Formula	Functional	Remark	Result
Si–Zr–Ca–O glass (21.8 at.% Si, 7.7 at.% Zr, 5.6 at.% Ca and 64.8 at.% O)	r2SCAN with HSE06's shift	a learned potential made the glass	computed Tauc gap 6.05 eV; refractive index at 633 nm 1.646
Hf–Si–Al–Nb–O glass (23.1 at.% Hf, 4 at.% Si, 3.7 at.% Al, 2.7 at.% Nb and 66.5 at.% O)	r2SCAN with HSE06's shift	a learned potential made the glass	computed Tauc gap 4.74 eV; refractive index at 633 nm 1.995
amorphous Si oxynitride with 30% N	r2SCAN+rVV10	a learned potential made the glass	density 2.453 g/cm³; Young's modulus 110 GPa; mean coordination of the cations 3.98; mean bond length 1.663 Å; formation energy -2.28 eV/atom
In–Mg–O glass (38.1 at.% In, 2.4 at.% Mg and 59.5 at.% O)	r2SCAN with HSE06's shift	a learned potential made the glass	refractive index at 633 nm 2.129
GaGeTeSe glass (atomic ratio Ga:Ge:Te:Se = 9:11:56:24)	r2SCAN with HSE06's shift	a learned potential made the glass; this method failed a lab check: Tauc gap, between like materials	computed Tauc gap 0.809 eV
AsSe glass (atomic ratio As:Se = 34:66)	r2SCAN+rVV10	a learned potential made the glass	density 4.346 g/cm³; Young's modulus 13.6 GPa; mean coordination 2.34; mean bond length 2.418 Å; formation energy -0.0188 eV/atom
Hf–Y–Si–Zr–O glass (11.5 at.% Hf, 8.7 at.% Y, 8.3 at.% Si, 6.3 at.% Zr and 65.2 at.% O)	r2SCAN+rVV10	a learned potential made the glass	density 6.050 g/cm³; Young's modulus 122 GPa; mean coordination of the cations 5.90; mean bond length 2.096 Å; formation energy -3.57 eV/atom
GeSiTe glass (atomic ratio Ge:Si:Te = 29:22:49)	r2SCAN+rVV10	a learned potential made the glass	density 4.808 g/cm³; Young's modulus 30.1 GPa; mean coordination 3.01; mean bond length 2.570 Å; formation energy 0.0641 eV/atom
Ta–Si–Hf–O glass (15.7 at.% Ta, 10.4 at.% Si, 4.6 at.% Hf and 69.3 at.% O)	r2SCAN+rVV10	a learned potential made the glass	density 5.905 g/cm³; Young's modulus 76.0 GPa; mean coordination of the cations 4.94; mean bond length 1.869 Å; formation energy -3.07 eV/atom
amorphous La84Zr16 oxynitride with 49% N	DFT-r2SCAN	a learned potential made the glass	static dielectric constant 27.6
Hf–Al–Ti–O glass (22.3 at.% Hf, 8.7 at.% Al, 3.8 at.% Ti and 65.2 at.% O)	r2SCAN with HSE06's shift	a learned potential made the glass	computed Tauc gap 4.58 eV; refractive index at 633 nm 2.047
Al–Hf–Sc–Y–O–N glass (18.3 at.% Al, 10 at.% Hf, 8.7 at.% Sc, 4.6 at.% Y, 40.9 at.% O and 17.5 at.% N)	r2SCAN+rVV10	a learned potential made the glass	density 5.349 g/cm³; Young's modulus 139 GPa; mean coordination of the cations 5.15; mean bond length 2.047 Å; formation energy -2.89 eV/atom
Hf–Zr–La–Nb–O glass (10.4 at.% Hf, 9.7 at.% Zr, 7 at.% La, 6.4 at.% Nb and 66.6 at.% O)	r2SCAN with HSE06's shift	a learned potential made the glass	computed Tauc gap 4.61 eV; refractive index at 633 nm 2.115
Al–Hf–O–N glass (29.9 at.% Al, 8.9 at.% Hf, 58.1 at.% O and 3.1 at.% N)	r2SCAN+rVV10	a learned potential made the glass	density 5.130 g/cm³; Young's modulus 164 GPa; mean coordination of the cations 5.02; mean bond length 1.907 Å; formation energy -3.24 eV/atom
amorphous Y45Hf29Zr26 oxide	DFT-r2SCAN	a learned potential made the glass	static dielectric constant 20.9
Si–B–Na–P–O glass (21.1 at.% Si, 8 at.% B, 4.4 at.% Na, 2.9 at.% P and 63.6 at.% O)	r2SCAN with HSE06's shift	a learned potential made the glass	computed Tauc gap 7.36 eV; refractive index at 633 nm 1.477
amorphous Hf61La31Zr8 oxide	r2SCAN with HSE06's shift	a learned potential made the glass	computed Tauc gap 5.35 eV; refractive index at 633 nm 2.080
Hf–Mg–Si–O glass (22.7 at.% Hf, 7.9 at.% Mg, 5.4 at.% Si and 64 at.% O)	DFT-r2SCAN	a learned potential made the glass	static dielectric constant 14.7
amorphous Hf58Sr31Ta11 oxide	r2SCAN with HSE06's shift	a learned potential made the glass	computed Tauc gap 5.47 eV; refractive index at 633 nm 1.977
GeTeS glass (atomic ratio Ge:Te:S = 32:22.4:45.6)	DFT-HSE06	a learned potential made the glass	computed gap without tail states 1.98 eV
GeAsTeSe glass (atomic ratio Ge:As:Te:Se = 5:6:10:79)	r2SCAN with HSE06's shift	a learned potential made the glass	refractive index at 1550 nm 2.824
SiN:H glass (66 at.% Si, 6 at.% N and 28 at.% H, mass density 2.152 g cm⁻³)	r2SCAN with HSE06's shift	a learned potential made the glass; this method failed a lab check: refractive index	refractive index at 633 nm 3.358
GeAsSbTe glass (atomic ratio Ge:As:Sb:Te = 24:10:8:58)	r2SCAN with HSE06's shift	a learned potential made the glass; this method failed a lab check: Tauc gap, between like materials	computed Tauc gap 0.520 eV
Si–O–N glass (38.1 at.% Si, 33.4 at.% O and 28.5 at.% N)	DFT-r2SCAN	a learned potential made the glass	static dielectric constant 5.50
Zr–Hf–O–N glass (23.6 at.% Zr, 13.3 at.% Hf, 41.6 at.% O and 21.5 at.% N)	r2SCAN with HSE06's shift	a learned potential made the glass	computed Tauc gap 3.41 eV; refractive index at 633 nm 2.438
Sn–Zn–Al–O glass (23.7 at.% Sn, 8.9 at.% Zn, 4.4 at.% Al and 63 at.% O)	r2SCAN+rVV10	a learned potential made the glass	density 6.021 g/cm³; Young's modulus 121 GPa; mean coordination of the cations 5.40; mean bond length 2.026 Å; formation energy -1.87 eV/atom
non-crystalline CoSiB (atomic ratio Co:Si:B = 61:9:30)	DFT-r2SCAN	a learned potential made the glass	density 7.566 g/cm³; mean coordination 11.6; mean bond length 2.338 Å; formation energy -0.0785 eV/atom
GeSiSe glass (atomic ratio Ge:Si:Se = 25:8:67)	a learned potential	-	density 3.750 g/cm³; number density 30.81 atoms/nm³; mean coordination 2.661
Hf–La–O glass (28.5 at.% Hf, 5.8 at.% La and 65.7 at.% O)	DFT-r2SCAN	a learned potential made the glass	static dielectric constant 20.5
Si–B–O glass (21.1 at.% Si, 14.7 at.% B and 64.2 at.% O)	r2SCAN with HSE06's shift	a learned potential made the glass	computed Tauc gap 8.29 eV; refractive index at 633 nm 1.471
Hf–Sr–Mg–Al–O glass (18.1 at.% Hf, 14.5 at.% Sr, 5.2 at.% Mg, 2.4 at.% Al and 59.7 at.% O)	r2SCAN with HSE06's shift	a learned potential made the glass	computed Tauc gap 5.46 eV; refractive index at 633 nm 1.872
amorphous In88Ga6Si6 oxide	r2SCAN+rVV10	a learned potential made the glass	density 6.536 g/cm³; Young's modulus 107 GPa; mean coordination of the cations 5.52; mean bond length 2.127 Å; formation energy -1.87 eV/atom